Simulation summary

| compound | case | functional | remark | standard Gibbs energy change at 25 °C [kJ/mol] |
|---|---|---|---|---|
| the aqueous conversion of [SrCl(OH)(H2O)5] (distorted pentagonal bipyramidal, singlet) to [SrCl(OH)(H2O)4] (octahedral, singlet) | balanced by liquid water | LC-ωPBE-D3(BJ)/SMD//B3LYP-D4 with no outer waters | not checked against measurements | -4.8 |
| the aqueous conversion of [Zn(C4H4O5)(H2O)5] (octahedral, singlet, ligand bound by 1 carboxyl O, protonated at alcohol O) to [Zn(C4H4O5)(H2O)3] (octahedral, singlet, ligand bound by 1 alcohol OH and 2 carboxyl O, protonated at coordinated alcohol O) | balanced by liquid water; ligand, in any protonation state: L-malate | ωB97M-V/SMD//B3LYP-D4 with no outer waters | not checked against measurements | -10.6 |
| aqueous conversion of [Sn(C2H3N3)(H2O)3]²⁺ (seesaw, singlet, ligand bound by 1 ring N, protonated at ring N) to [Sn(C2H3N3)(H2O)4]²⁺ (square pyramidal, singlet, ligand bound by 1 ring N, protonated at ring N) | balanced by liquid water; ligand, in any protonation state: 1,2,4-triazole | ωB97M-V/SMD//B3LYP-D4 with 12 explicit outer waters and a learned potential's vibrations | not checked against measurements; unsure by about 10 kJ/mol | 17.0 |
| aqueous conversion of [Cu(C4H4O4)(H2O)5] (octahedral, doublet, ligand bound by 1 carboxyl O) to [Cu(C4H4O4)(H2O)2] (square planar, doublet, ligand bound by 2 carboxyl O) | balanced by liquid water; ligand, in any protonation state: succinate | ωB97M-V/SMD//B3LYP-D4 with 12 explicit outer waters and a learned potential's vibrations | not checked against measurements; unsure by about 10 kJ/mol | 28.0 |
| aqueous conversion of [In(C3H3NS)(H2O)5]³⁺ (octahedral, singlet, ligand bound by 1 ring N) to [In(C3H3NS)(H2O)6]³⁺ (pentagonal bipyramidal, singlet, ligand bound by 1 ring N) | balanced by liquid water; ligand, in any protonation state: thiazole | LC-ωPBE-D3(BJ)/SMD//B3LYP-D4 with no outer waters | not checked against measurements | 24.2 |
| aqueous conversion of [Ba(HO2)(OH)(H2O)6] (distorted dodecahedral, singlet, ligand bound by 1 O, protonated at O) to [Ba(HO2)(OH)(H2O)5] (capped trigonal prismatic, singlet, ligand bound by 1 O, protonated at O) | balanced by liquid water; ligand, in any protonation state: peroxide | PBE0-D3(BJ)/SMD//B3LYP-D4 with no outer waters | not checked against measurements | 5.6 |
| the aqueous conversion of [Sn(H3SiO4)(H2O)4]⁺ (roughly square pyramidal, singlet, ligand bound by 1 O, protonated at O ×3) to [Sn(H3SiO4)(H2O)2]⁺ (trigonal pyramidal, singlet, ligand bound by 1 O, protonated at O ×3) | balanced by liquid water; ligand, in any protonation state: silicate | r2SCAN-D4/SMD//B3LYP-D4 with no outer waters | not checked against measurements | -6.8 |
| the aqueous conversion of [Sn(HO2)(OH)4(H2O)]⁻ (octahedral, singlet, ligand bound by 1 O, protonated at O) to [Sn(H2O2)(OH)5]⁻ (octahedral, singlet, ligand bound by 1 OH, protonated at O and coordinated O) | balanced by liquid water; ligand, in any protonation state: peroxide | LC-ωPBE-D3(BJ)/SMD//B3LYP-D4 with no outer waters | not checked against measurements | 6.6 |
| aqueous conversion of [Ni(C2H6NO)(H2O)4]⁺ (octahedral, triplet, ligand bound by 1 alcohol O and 1 amine N) to [Ni(C2H7NO)(OH)(H2O)4]⁺ (octahedral, triplet, ligand bound by 1 amine N, protonated at alcohol O) | balanced by liquid water; ligand, in any protonation state: ethanolamine | ωB97M-V/SMD//B3LYP-D4 with no outer waters | not checked against measurements | 5.0 |
| aqueous conversion of [SrCl(H2O)7]⁺ (square antiprismatic, singlet) to [SrCl(H2O)5]⁺ (octahedral, singlet) | atom balance closed with H2O(liq) | r2SCAN-D4/SMD//B3LYP-D4 with no outer waters | not checked against measurements | 10.6 |
| aqueous conversion of [Ba(C4H4O6)(H2O)7] (bicapped square antiprismatic, singlet, ligand bound by 2 alcohol OH and 1 carboxyl O, protonated at coordinated alcohol O ×2) to [Ba(C4H4O6)(H2O)5] (dodecahedral, singlet, ligand bound by 2 alcohol OH and 1 carboxyl O, protonated at coordinated alcohol O ×2) | balanced by liquid water; ligand, in any protonation state: L-tartrate | ωB97M-V/SMD//B3LYP-D4 with 12 explicit outer waters and a learned potential's vibrations | not checked against measurements; unsure by about 10 kJ/mol | 11.0 |
| the aqueous conversion of [Sb(SO4)(OH)(H2O)2] (seesaw, singlet, ligand bound by 1 sulfuryl O) to [Sb(SO4)(OH)(H2O)] (seesaw, singlet, ligand bound by 2 sulfuryl O) | balanced by liquid water; ligand, in any protonation state: sulfate | r2SCAN-D4/SMD//B3LYP-D4 with no outer waters | not checked against measurements | -1.0 |